According to r2SCAN meta-GGA, YCoIn5 in P4/mmm, #123 has a field gradient Vzz (Y) of 0.20 ×10²¹ V/m² and a field gradient's asymmetry (Y) of 0.00. According to r2SCAN+rVV10, C18H18ClN3O4 in P1 has a field gradient Vzz (Cl) of 35.1 ×10²¹ V/m², a field gradient's asymmetry (Cl) of 0.12, a quadrupole coupling size (Cl) of 69.3 MHz and a highest NQR line (Cl) of 34.7 MHz. According to r2SCAN meta-GGA, CaFeCoSi2 in I-4m2, #119 has a field gradient Vzz (Ca) of -1.91 ×10²¹ V/m², a field gradient's asymmetry (Ca) of 0.01, a quadrupole coupling size (Ca) of 1.88 MHz, a highest NQR line (Ca) of 0.403 MHz, a field gradient Vzz (Fe) of 1.25 ×10²¹ V/m² and a field gradient's asymmetry (Fe) of 0.51. According to r2SCAN meta-GGA, ScAg6Zn8 in R-3, #148 has a field gradient Vzz (Sc) of 1.98 ×10²¹ V/m², a field gradient's asymmetry (Sc) of 0.00, a quadrupole coupling size (Sc) of 10.5 MHz, a highest NQR line (Sc) of 2.26 MHz, a field gradient Vzz (Ag) of -4.54 ×10²¹ V/m² and a field gradient's asymmetry (Ag) of 0.35. At the r2SCAN meta-GGA level, CrMn2Co3 in Cmmm, #65 shows a field gradient Vzz (Cr) of 0.39 ×10²¹ V/m², a field gradient's asymmetry (Cr) of 0.87, a quadrupole coupling size (Cr) of 1.43 MHz and a highest NQR line (Cr) of 0.800 MHz. At the r2SCAN meta-GGA level, triclinic hilgardite (Ca2B5O9Cl·H2O) in P1, #1 shows a field gradient Vzz (Cl) of 2.66 ×10²¹ V/m², a field gradient's asymmetry (Cl) of 0.30, a quadrupole coupling size (Cl) of 5.25 MHz and a highest NQR line (Cl) of 2.66 MHz. According to r2SCAN meta-GGA, MgAgGa2 in I4/mmm, #139 has a field gradient Vzz (Mg) of 0.11 ×10²¹ V/m², a field gradient's asymmetry (Mg) of 0.00, a quadrupole coupling size (Mg) of 0.549 MHz and a highest NQR line (Mg) of 0.165 MHz. According to r2SCAN meta-GGA, La2CrC2 in C2/m has a field gradient Vzz (Cr) of 11.6 ×10²¹ V/m², a field gradient's asymmetry (Cr) of 0.95, a quadrupole coupling size (Cr) of 42.2 MHz and a highest NQR line (Cr) of 24.1 MHz.